{"compound": "gas-phase reaction Al(CH3CH(CH3)O)(CH3)2 + Si(NH2)(OSiH3)3 → Al(NHSi(OSiH3)3)(CH3CH(CH3)O)(CH3) + CH4", "system": "second reactant: a molecular model of an amino group on oxide; surface modeled: silicon oxynitride", "method": "PBE0-D3(BJ)//ωB97X-D3(BJ)", "remark": "not checked against measurements; the new group bends back onto the metal, which a surface may not allow", "reaction enthalpy at 298 K [kJ/mol]": -133.2}
{"compound": "the gas-phase ligand exchange PtCl2(CO)2 + AlI3 → PtClI(CO)2 + AlClI2", "method": "CCSD(T)//ωB97X-D3(BJ)", "remark": "not checked against measurements", "reaction enthalpy at 298 K [kJ/mol]": -51.1}
{"compound": "the gas-phase reaction AlMe2(NHiPr) → AlHMe2 + HN=CMe2", "method": "CCSD(T)//PBE0-D3(BJ)", "remark": "not checked against measurements", "reaction enthalpy at 298 K [kJ/mol]": 176.2}
{"compound": "gas-phase oxidative addition MoCp2 + CH4 → MoH(CH3)Cp2", "method": "PW6B95-D3(BJ)//ωB97X-D3(BJ)", "remark": "the same calculation in ωB97M-V missed its lab check on transition metals' reaction enthalpies", "reaction enthalpy at 298 K [kJ/mol]": -17.2}
{"compound": "the gas-phase reaction GeH3(CF3) → GeH2 + CHF3", "method": "PBE0-D3(BJ)", "remark": "not checked against measurements", "reaction enthalpy at 298 K [kJ/mol]": 122.9, "reaction entropy at 298 K and 1 bar [J/(mol K)]": 154}
{"compound": "the gas-phase reaction RuF3 + SiH4 → RuHF2 + SiH3F", "method": "r²SCAN-D4//PBE0-D3(BJ)", "remark": "not checked against measurements", "reaction enthalpy at 298 K [kJ/mol]": -147.4}
{"compound": "gas-phase ligand exchange Rh(acac)3 + AlH3 → RhH(acac)2 + AlH2(acac)", "system": "acac: acetylacetonate", "method": "ωB97M-V//ωB97X-D3(BJ)", "remark": "not checked against measurements", "reaction enthalpy at 298 K [kJ/mol]": -194.4, "Gibbs energy of reaction at 100 °C and 1 bar [kJ/mol]": -211.7, "Gibbs energy of reaction at 200 °C and 1 bar [kJ/mol]": -217.2, "Gibbs energy of reaction at 300 °C and 1 bar [kJ/mol]": -222.8, "Gibbs energy of reaction at 400 °C and 1 bar [kJ/mol]": -228.6}
{"compound": "gas-phase reaction Al(N(CH3)2)2(MeCp) → Al(N(CH3)2)2 + MeCp", "method": "ωB97M(2)//PBE0-D3(BJ)", "remark": "not checked against measurements", "reaction enthalpy at 298 K [kJ/mol]": 317.2}